Ca2PtAu intermetallic (space group Amm2) by r2SCAN+SOC => electronic density of states near the Fermi level (within about 0.4 eV) 0.379 states/eV per atom
hexagonal NbB2, Nb-site Ga (Ga_Nb), 6.25% Ga by DFT-HSE06 => electronic density of states near the Fermi level (within about 0.4 eV) 0.287 states/eV per atom
Ni6SiGe (space group Fm-3m) by DFT-r2SCAN => electronic density of states near the Fermi level (within about 0.4 eV) 0.626 states/eV per atom, VRH shear modulus G 107.1 GPa, Young's modulus (Voigt–Reuss–Hill average) 277.2 GPa, E_mix (ref. Ni3Si and Ni3Ge, both Pm-3m) 5.963 meV atom⁻¹, polycrystalline Poisson's ratio ν (Hill average) 0.295, longitudinal wave velocity of the polycrystalline aggregate 6.479 km/s
La3HfSb5 (lanthanum hafnium antimonide) (space group P63/mcm), La-site Y (Y_La), 1 in 12 by DFT-PBEsol => electronic density of states near the Fermi level (within about 0.4 eV) 0.315 states/eV per atom
6R-TaS2 (space group R3m) by rVV10 => electronic density of states near the Fermi level (within about 0.4 eV) 0.546 states/eV per atom
Sr2Pd3ZnAl2Ga2 (space group I212121) by DFT-HSE06 => electronic density of states near the Fermi level (within about 0.4 eV) 0.446 states/eV per atom, E_mix (ref. Sr2Pd3ZnGa4 and Sr2Pd3ZnAl4, both P-4m2) 0.058 meV atom⁻¹
PdGa5 intermetallic (space group I4/mcm), neutral antisite Ga on the Pd sublattice (Ga_Pd), 24-atom cell by DFT-PBEsol (remark: doubtful) => electronic density of states near the Fermi level (within about 0.4 eV) 0.294 states/eV per atom
Ni2Se3 (space group R-3c), neutral Ni vacancy, 30-atom cell by DFT-r2SCAN => electronic density of states near the Fermi level (within about 0.4 eV) 0.579 states/eV per atom
WPt14Pd intermetallic (space group P4/mmm), neutral antisite W on the Pt sublattice (W_Pt) (site 2 of 5), 32-atom cell by DFT-r2SCAN => electronic density of states near the Fermi level (within about 0.4 eV) 1.068 states/eV per atom
VW3Cr4 (space group P4/mmm) by DFT-r2SCAN => electronic density of states near the Fermi level (within about 0.4 eV) 0.529 states/eV per atom
HfMoO4 (space group Cmmm), neutral O vacancy (next to 1 Hf and 2 Mo), 24-atom cell by DFT-PBEsol => electronic density of states near the Fermi level (within about 0.4 eV) 0.420 states/eV per atom, DOS spin polarization near EF 75.52 %, net magnetic moment of the simulation cell (spin only) 8 μ_B, maximum atom-resolved spin moment 1.206 μ_B
YCu4 (space group Fmmm), Zr substituting for Y, 1 in 6 by r2SCAN+SOC => electronic density of states near the Fermi level (within about 0.4 eV) 0.446 states/eV per atom
Co7Pd4Ni5 (space group Pmm2), Fe substituting for Ni (next to 2 Co, 8 Ni and 2 Pd), 20% Fe by SCAN+rVV10 => electronic density of states near the Fermi level (within about 0.4 eV) 0.840 states/eV per atom, DOS spin polarization near EF -68.00 %, net magnetic moment of the simulation cell (spin only) 20.29 μ_B, maximum atom-resolved spin moment 3.003 μ_B
MgAu6Zn5 intermetallic (space group C2/m), neutral C at an interstitial site (C_i), 24-atom cell by DFT-HSE06 => electronic density of states near the Fermi level (within about 0.4 eV) 0.230 states/eV per atom
La5CuBi3 intermetallic (space group P63/mcm), La-site Hf (Hf_La) (8-fold site), 1 in 20 by DFT-HSE06 (remark: doubtful: a missing or small moment may come from starting with too little spin, or none) => electronic density of states near the Fermi level (within about 0.4 eV) 0.816 states/eV per atom
ScZr3N (scandium zirconium nitride) (space group Pm-3m), neutral Zr-site vacancy (V_Zr), 35-atom cell by MS-PBEl => electronic density of states near the Fermi level (within about 0.4 eV) 0.909 states/eV per atom
Co4Cu intermetallic (space group I4/mmm), neutral Cu-site vacancy (V_Cu), 25-atom cell by DFT-PBEsol => electronic density of states near the Fermi level (within about 0.4 eV) 1.141 states/eV per atom, DOS spin polarization near EF -60.72 %, net magnetic moment of the simulation cell (spin only) 31.92 μ_B, maximum atom-resolved spin moment 1.655 μ_B
LiIrF6 (space group R-3), Ca substituting for Li, 1 in 4 by r2SCAN+D3(BJ) (remark: doubtful: the run may have ended in a false, metastable or unconverged electronic or spin state) => electronic density of states near the Fermi level (within about 0.4 eV) 0.340 states/eV per atom, DOS spin polarization near EF -98.10 %
MgPt6Al intermetallic (space group P4/mmm) by mBEEF => electronic density of states near the Fermi level (within about 0.4 eV) 0.629 states/eV per atom
La3IrPt2 intermetallic (space group C2/m), Pt-site Ni (Ni_Pt) (site 1 of 2), 1 in 12 by r2SCAN+rVV10 => electronic density of states near the Fermi level (within about 0.4 eV) 0.588 states/eV per atom
A15 V3Ge (space group Pm-3n), Rh substituting for V, 1 in 24 by HISS => electronic density of states near the Fermi level (within about 0.4 eV) 0.589 states/eV per atom
Sc6In2N (scandium indium nitride) (space group Fm-3m) by AM05 => electronic density of states near the Fermi level (within about 0.4 eV) 0.904 states/eV per atom
Hf4TiCN4 (space group I4/m) by HSEsol => electronic density of states near the Fermi level (within about 0.4 eV) 0.276 states/eV per atom
Ca11LaAg8Ga4 intermetallic (space group I4/mmm) by TM => electronic density of states near the Fermi level (within about 0.4 eV) 0.669 states/eV per atom
Nb4ZnC2P (space group P-6m2), Au substituting for Zn, 1 in 4 by LDA+SOC => electronic density of states near the Fermi level (within about 0.4 eV) 0.338 states/eV per atom
Co2NiAl5 intermetallic (space group R-3m), Co-site Cu (Cu_Co), 12.5% Cu by DFT-r2SCAN => electronic density of states near the Fermi level (within about 0.4 eV) 0.634 states/eV per atom, DOS spin polarization near EF -48.50 %, net magnetic moment of the simulation cell (spin only) 14.15 μ_B, maximum atom-resolved spin moment 1.757 μ_B
NbMo3S3Se5 (space group Cm), S-site N (N_S) (next to 2 Mo and 1 Nb), 1 in 6 by HSE06+D3(BJ) (remark: doubtful: the average over energy may be far from the value at the Fermi level itself, and can even change the other way) => electronic density of states near the Fermi level (within about 0.4 eV) 0.193 states/eV per atom
Y8Sn5Bi intermetallic (space group I-4), neutral H at an interstitial site (H_i), 28-atom cell by SCAN => electronic density of states near the Fermi level (within about 0.4 eV) 0.554 states/eV per atom
TaW2MoSi8 (tantalum tungsten molybdenum silicide) (space group C2/m), neutral C at an interstitial site (C_i), 36-atom cell by HISS => electronic density of states near the Fermi level (within about 0.4 eV) 0.149 states/eV per atom
ScCo2In (space group P4/mmm), neutral Co vacancy, 32-atom cell by HISS => electronic density of states near the Fermi level (within about 0.4 eV) 0.257 states/eV per atom
Zr3AlN (zirconium aluminum nitride) (space group Cmcm), Zr-site Pb (Pb_Zr) (14-fold site), 8.33% Pb by DFT-HSE06 => electronic density of states near the Fermi level (within about 0.4 eV) 0.396 states/eV per atom
Sr3Fe2O7 (space group I4/mmm), N substituting for O (site 1 of 3), 1 in 28 by DFT-PBEsol => electronic density of states near the Fermi level (within about 0.4 eV) 0.283 states/eV per atom, DOS spin polarization near EF -24.88 %, net magnetic moment of the simulation cell (spin only) 25.23 μ_B, maximum atom-resolved spin moment 2.566 μ_B